DFT results

| Crystal | Space group | Case | Theory | Remark | Result |
|---|---|---|---|---|---|
| AgIn | P-6m2 | - | DFT-LDA | - | N(E) within ~0.2 eV of E_F 0.271 states/eV per atom; mean Fermi speed 11.35 10⁵ m/s |
| HfZr2VN2 | Amm2 | on the lattice of HfZr2TiN2 | DFT (PBE) | - | N(E) within ~0.2 eV of E_F 0.521 states/eV per atom |
| MgScGaO4 (magnesium scandium gallium oxide) | R3m | - | SevenNet-l3i5 (machine-learned potential) | without LO-TO splitting | highest optical phonon frequency at Γ 629 cm^-1 |
| Fe-Pd compound FePd | R-3m | - | DFT (PBEsol) | - | atomic volume 13 A^3/atom |
| Sn2CrMoTe6 | - | sheet | DFT (PBE) | - | net magnetic moment μ 0.6 μB/atom |
| VNb2TaC4 (vanadium niobium tantalum carbide) | R3m | - | MACE-MPA-0 (machine-learned potential) | - | bulk modulus K 321 GPa |
| V-W compound VW | Cmmm | - | DFT (r2SCAN) | - | min. optical phonon freq. at Γ (imag. as negative) 221.3 cm^-1 |
| SrCaRu2O6 | P4/mmm | at 8 GPa | PBEsol+D3(BJ)-ATM | doubtful | N(E) within ~0.2 eV of E_F 0.498 states/eV per atom; largest single-site spin moment (m_max) 0.841 μ_B |